Computed values

When U2PdC2 (I4/mmm) is calculated with PBEsol, the density is 13.47 g/cm³, the mean distance to the nearest neighbour is 2.191 Å, the lattice constant a is 3.446 Å, the lattice constant c is 12.59 Å and the mean distance from the Pd site to its 2 nearest neighbours is 2.118 Å.